Calculated properties

Pd13Tl9 (space group P-3m1) by r2SCAN meta-GGA -> reflectance (450 nm) 52 %, reflectance (550 nm) 58 %, reflectance (633 nm) 62 %, reflectance (650 nm) 63 %
orthorhombic potassium lithium manganese bromide (K₂LiMnBr₅) (space group #36) by r2SCAN+U+rVV10 -> mean Bader charge (K) 0.84 e, mean Bader charge (Li) 0.91 e, mean Bader charge (Mn) 1.31 e, mean Bader charge (Br) -0.78 e